Simulation summary

r2SCAN run on BaSn3 (P6_3/mmc) finished: optical reflectivity R at 450 nm = 62 %, optical reflectivity R at 550 nm = 57 %, optical reflectivity R at 633 nm = 61 %, optical reflectivity R at 650 nm = 61 %
r²SCAN+rVV10 run on KRuP (P4/nmm) finished: optical reflectivity R at 450 nm = 30 %, optical reflectivity R at 550 nm = 36 %, optical reflectivity R at 633 nm = 31 %, optical reflectivity R at 650 nm = 30 %
r2SCAN run on Au2InBi (Pm) finished: optical reflectivity R at 450 nm = 74 %, optical reflectivity R at 550 nm = 77 %, optical reflectivity R at 633 nm = 79 %, optical reflectivity R at 650 nm = 79 %
r2SCAN run on Y6GeAs2S3 (C2/m) finished: optical reflectivity R at 450 nm = 28 %, optical reflectivity R at 550 nm = 26 %, optical reflectivity R at 633 nm = 27 %, optical reflectivity R at 650 nm = 27 %
r2SCAN run on RbIn4 (I4/mmm) finished: optical reflectivity R at 450 nm = 53 %, optical reflectivity R at 550 nm = 64 %, optical reflectivity R at 633 nm = 58 %, optical reflectivity R at 650 nm = 59 %
r2SCAN run on Sr4CaB3N6 (Im-3m) finished: optical reflectivity R at 450 nm = 11 %, optical reflectivity R at 550 nm = 9 %, optical reflectivity R at 633 nm = 5 %, optical reflectivity R at 650 nm = 5 %
r²SCAN+rVV10 run on La2SeS (P4/mmm) finished: optical reflectivity R at 450 nm = 23 %, optical reflectivity R at 550 nm = 20 %, optical reflectivity R at 633 nm = 52 %, optical reflectivity R at 650 nm = 59 %
r²SCAN+rVV10 run on Y6AsP2Te3 (C2/m) finished: optical reflectivity R at 450 nm = 29 %, optical reflectivity R at 550 nm = 26 %, optical reflectivity R at 633 nm = 25 %, optical reflectivity R at 650 nm = 25 %
r2SCAN run on Ta3V3B4 (Amm2) finished: optical reflectivity R at 450 nm = 49 %, optical reflectivity R at 550 nm = 52 %, optical reflectivity R at 633 nm = 54 %, optical reflectivity R at 650 nm = 54 %
r2SCAN run on Ir5CuGa6 (P2/m) finished: optical reflectivity R at 450 nm = 46 %, optical reflectivity R at 550 nm = 51 %, optical reflectivity R at 633 nm = 55 %, optical reflectivity R at 650 nm = 56 %
r2SCAN run on Cu2TiAl (Fm-3m) finished: optical reflectivity R at 450 nm = 35 %, optical reflectivity R at 550 nm = 37 %, optical reflectivity R at 633 nm = 45 %, optical reflectivity R at 650 nm = 46 %
r2SCAN run on MgRh3B (Amm2) finished: optical reflectivity R at 450 nm = 55 %, optical reflectivity R at 550 nm = 57 %, optical reflectivity R at 633 nm = 57 %, optical reflectivity R at 650 nm = 57 %
r2SCAN run on Y3Au4Ga7 (C2/m) finished: optical reflectivity R at 450 nm = 55 %, optical reflectivity R at 550 nm = 62 %, optical reflectivity R at 633 nm = 66 %, optical reflectivity R at 650 nm = 67 %
r2SCAN run on ScMgZr2O (P4/mmm) finished: optical reflectivity R at 450 nm = 49 %, optical reflectivity R at 550 nm = 50 %, optical reflectivity R at 633 nm = 50 %, optical reflectivity R at 650 nm = 51 %
r2SCAN run on ScRuPtAl (F-43m) finished: optical reflectivity R at 450 nm = 39 %, optical reflectivity R at 550 nm = 40 %, optical reflectivity R at 633 nm = 54 %, optical reflectivity R at 650 nm = 55 %
r2SCAN run on LaRhGe2Si (I4mm) finished: optical reflectivity R at 450 nm = 49 %, optical reflectivity R at 550 nm = 54 %, optical reflectivity R at 633 nm = 54 %, optical reflectivity R at 650 nm = 54 %